formula; system; theory; remark; Zr 3d5/2 core ionization energy (relative to the vacuum level of the surface with no adsorbate, calibrated using one experimental peak) [eV]
hydroxylated monoclinic ZrO2(-111) surface (4.5 bridging OH/nm²); "surface Zr atom (bonded to 6 O, and to F of the adsorbate; 1.2 Å below the adsorbate-free surface's top heavy atom) beside reacted CF2 (split into CHFO (with OH from the slab, on Zr) and F (on Zr)), coverage 0.75 × 10¹⁴ cm⁻²"; r2SCAN ΔSCF on r2SCAN+rVV10 geometries; "its lab check passed, but had no case like this; its calibration, in a metal, may not carry over; other products may be lower; less sure for a transition metal in a compound"; 186.38
OH-terminated amorphous Al2O3 (7.2 OH nm⁻²); Zr atom (bonded to 3 N and 5 C) of intact adsorbed ZrCp(NMe2)3, coverage 0.45 × 10¹⁴ cm⁻²; PBEsol ΔSCF on r2SCAN+rVV10 geometries; "its lab check passed, but had no case like this; one small patch, and a learned potential made the glass; the surface is metastable, as it has a lower form; its calibration, in a metal, may not carry over; at best metastable, as a reacted form is lower; a bond of the surface opens; less sure for a transition metal in a compound"; 186.07